First-principles data

C-site vacancy close to the SiO2/4H-SiC interface, model 3 with SiO2 on both polar faces, 0.7 Å into the 4H-SiC from interface 2, the C face, (000-1), of 4H-SiC against SiO2, at a site bonded to 4 Si
functional: r2SCAN meta-GGA
remark: one site in one model; the defect moves or rebonds away from this site; includes a wider rearrangement of the stack; not converged with the cell's size; the same calculation in HSE06 missed its lab check
+2/0 CTL referenced to the 4H-SiC VBM: 0.58 eV